rhombohedral In₂PSb (R3m) by PET-OMAD-S+D3(BJ) (machine-learned potential) => lowest ω_opt(Γ) (< 0 if imaginary) 24.66 1/cm
hexagonal LaInS₂ (P6₃/mmc) by hybrid DFT (HSE06) => formation energy per atom -1.57 eV atom⁻¹
rhombohedral B₇P₂As₃Sb₂ (R3m), (112̄0) in-plane biaxial strain of +1.2% by DFT (r2SCAN) => mean atomic volume 14.6 Å³ per atom
rhombohedral In₂Al₂As₃Sb (R3m) by DFT (r2SCAN) => lowest ω_opt(Γ) (< 0 if imaginary) 31.72 1/cm
monoclinic CuAg₂O (C2/m) by HSE12 (remark: doubtful) => computed energy band gap 0.24 eV
Y3Sc2Ga2N7 (I4/mmm) by DFT (r2SCAN) => electron effective mass 0.25 m0
tetragonal CoRhSi₄ (P4/mmm) by DFT (PBEsol) => near-Fermi-level density of states (DOS, window half-width ≈ 0.4 eV) 0.283 states/eV per atom, modulus of rigidity (Hill average) 58.99 GPa, VRH-averaged elastic modulus E 159.3 GPa, highest phonon frequency at q = 0 for the cell used in the calculation 439.0 1/cm, νH 0.350, longitudinal wave speed cL in a polycrystal 6.773 km/s
rhombohedral Cd₆ZnS₇ (R3m) by DFT (PBEsol) => lowest ω_opt(Γ) (< 0 if imaginary) 23.24 1/cm
tetragonal FeIr₃ (P4/mmm), (001) in-plane biaxial strain of +1.5% by BEEF-vdW => net spin moment 0.00 Bohr magnetons per atom
monoclinic NaAuBaSe₂ (P2/c) by hybrid DFT (HSE06) => computed energy band gap 2.87 eV
tetragonal K₂MgGeO₄ (I4̄) by DFT (r2SCAN) => static dielectric constant ε0 8.2
orthorhombic Al₄NP₂Bi (Pmm2) by DFT (r2SCAN) (remark: without LO-TO splitting) => highest-frequency Γ mode without LO–TO splitting 493 1/cm
double perovskite Ba₂CdWO₆ by DFT (r2SCAN) => mean atomic volume 14.6 Å³ per atom
monoclinic In₃GaAs₂Sb₂ (Cm) by DFT (PBEsol) => ΘD (elastic) 226.2 K
KCaBN2 (I-4m2) by PET-MAD-S 1.6 (machine-learned potential) => lowest ω_opt(Γ) (< 0 if imaginary) 99.94 1/cm
rhombohedral AuMgBi (R3̄m) by AM05 => computed energy band gap 0.00 eV
MgSiO3 post-perovskite (Cmcm), +3.38% shear strain between [010] and [100] by DFT (r2SCAN) => computed energy band gap 6.02 eV [experimental value: unstrained MgSiO3 (enstatite, Pbca): band gap 8.8 eV (300 K, normal-incidence specular reflectance)]
monoclinic Hf₃S₅Se (Cm) by r2SCAN+rVV10 (remark: doubtful) => electron effective mass 0.60 m0
orthorhombic Ga₃AlSb₄ (Amm2) by DFT (PBEsol) => computed smallest valence-to-conduction band gap at the same k-point 0.171 eV
monoclinic Ti₃TaAl₄ (C2) by DFT (PBEsol) => electron-phonon resistivity at 300 K 122.8 μΩ cm
Fr2KLuI6 (Fm-3m) by hybrid DFT (HSE06) => computed smallest valence-to-conduction band gap at the same k-point 4.506 eV
tetragonal SrCaO₂ (I4₁/amd) by HSE12 => computed energy band gap 5.48 eV
tetragonal MgHg₃O₄ (I4/mmm) by DFT (PBEsol) (remark: without LO-TO splitting) => highest-frequency Γ mode without LO–TO splitting 417 1/cm
rhombohedral K₂MoBr₆ (R3̄) by DFT (LDA) (remark: doubtful: it includes the strain energy of another functional's geometry) => formation energy per atom -1.37 eV atom⁻¹
rhombohedral Sc₂ZnTiO₆ (R3̄) by DFT (PBEsol) (remark: doubtful) => electron effective mass 1.61 m0
orthorhombic iron(IV) fluoride (Cmmm), +0.75% strain applied along the [100] axis by hybrid DFT (HSE06) (remark: not the ground state) => computed energy band gap 2.69 eV
hexagonal ScNi₂Si (P6₃/mmc) by HISS => computed energy band gap 0.00 eV
tetragonal LaTi₂Si₂C (P4/mmm), lattice parameters set to LaV₂Si₂C values by DFT (r2SCAN) => avg. NN distance rNN 2.265 Å, ⟨d⟩ from the Ti site to its 2 NNs 2.038 Å
orthorhombic Y₂NiAg (Amm2), +4.5% [001]/[100] shear strain by MACE-MPA-0 (machine-learned potential) => strain energy 4.683 meV per atom, shear stress τ 1.473 GPa
Cr3Si-type Nb₃Rh, (111) in-plane biaxial strain of +2% by DFT (PBEsol) => near-Fermi-level density of states (DOS, window half-width ≈ 0.2 eV) 0.807 states/eV per atom, strain energy 11.57 meV per atom, direction-averaged in-plane stress σip (positive for tension) 5.339 GPa
monoclinic RbNaCdO₂ (C2/m) by B3LYP => computed energy band gap 2.74 eV
MgZn2Ge3 (Cmmm) by DFT (PBEsol) => lowest ω_opt(Γ) (< 0 if imaginary) 40.15 1/cm